First-principles data

## LaRh4Sn6 in I-42m, (001) surface, 4.8 Å film
hybrid DFT (HSE06) results
electronic DOS in a window of about ±0.2 eV centered on the Fermi energy: 0.370 states/eV per atom

## rock-salt YN in Fm-3m, Ag_Y, 1 in 16
hybrid DFT (HSE06) results
calculated HOMO-LUMO energy gap ΔEHL: 0.000 eV

## TiNiCu2, (001)-oriented film, about 10 Å thick ({001} on the underlying tetragonal axes), with Al for the outermost Cu
vdW-DF-cx results
calculated band gap: 0.0 eV

## SrAu4In in F-43m, K_Sr, 25% K
BEEF-vdW results
remark: doubtful: the k-mesh, or the interpolation on it, may be too coarse
optical reflectance for 589 nm light: 64.25 %
index of refraction at 589 nm: 1.654
Im(ñ) at 589 nm: 3.385

## Y3GeTe2 in P-3m1
PET-OMAD-S (machine-learned potential) results
formation enthalpy: -1.3 eV per atom

## LaPtGe3 in P2/m
PET-MAD-S 1.6 (machine-learned potential) results
formation enthalpy: -0.7 eV per atom

## Sc3BiTe2 in I4/mmm
PET-OMAD-S (machine-learned potential) results
lowest optical-branch frequency at the BZ center (negative for an imaginary mode): 49.01 cm^-1

## La5Pt2(001) in C2/c, 3.6 Å film
WC results
remark: doubtful: it includes the strain energy of another functional's geometry
surface energy σ: 1.2 J/m2